Formula  Space group  System  Functional  Result
NbAs  I4_1md  ε_biax = +3% in the (100) plane  PBEsol  total energy per atom referenced to zero strain 22.87 meV atom⁻¹; mean in-plane stress σ_∥ (positive = tensile) 7.013 GPa
FeCo3  Pmmm  uniaxial [010] strain of +1%  EAM (force field)  total energy per atom referenced to zero strain 0.222 meV atom⁻¹; uniaxial tensile stress (negative in compression) 0.760 GPa